Computed values

Compound  Symmetry  Functional  Total magnetic moment per atom [Bohr magnetons per atom]
As2O5  P212121  r2SCAN  0.00
Pd2HgZn  I4/mmm  r2SCAN  0.00
RbZnP  P63/mmc  r²SCANh  0.00
SnWO4  Cc  HSE06  0.00
PbGe2Se2  P-3m1  r²SCAN+rVV10  0.00
LiBiSb2  P4/mmm  PBEsol  0.00
Ba2HgBi2  Immm  r²SCAN+rVV10  0.00
LiTi2Rh4In  P4/mmm  r2SCAN  0.00
RbCd2Bi2  I4/mmm  r²SCAN+rVV10  0.00
CsRbO2  Pmmn  r2SCAN  0.00
CsHg3As2  P-3m1  r2SCAN  0.00
Li2BaAs2  I4/mmm  r2SCAN  0.00
CsCu4S3  P4/mmm  r2SCAN  0.00
Cs2S  Fm-3m  r²SCAN+rVV10  0.00
PdBi  P63/mmc  r2SCAN  0.00
MgAl2Se4  R-3m  r²SCAN+rVV10  0.00
(C4H5O2N3)(NH3)  P1  HSE06+D3  0.00
monoclinic Cu2GeS3  Cc  r²SCAN+rVV10  0.00
cubic NbN  -  r²SCAN+rVV10  0.00
LiTl2ScCl6  R-3  r²SCAN+rVV10  0.00
Ba3NbSb3O  Pnma  r²SCAN+rVV10  0.00
BrCl  Cmcm  r²SCAN+rVV10  0.00
K4Hg3Sn3F18  P-3  r²SCAN+rVV10  0.00
Ag3PO4  P-43n  r²SCAN+rVV10  0.00
ZrAgAl  F-43m  r2SCAN  0.00
FrHBr2  C2/m  PBEsol  0.00
Li2SnSiS4  Cm  r²SCAN+rVV10  0.00
Mg4Sb2O9  P-3c1  r2SCAN  0.00
SrPtGa6  P4/mmm  r²SCAN+rVV10  0.00
celestine (SrSO4)  Pnma  r2SCAN  0.00
TiRu2Al2  I4/mmm  r2SCAN  0.00
Ba2InO3Cl  P4/nmm  r2SCAN  0.00